Task: estimate the HSE result for Zr on Si's site next to a vacancy of O in alpha-quartz SiO2 (P3221) (charge -1, spin 1/2, about C1 symmetry, nucleus: O with 2 Si at 1.59 to 1.68 Å, 3.81 Å from the atom with the most spin).
Answer: integrated p spin density inside the atomic PAW sphere 0.006 electrons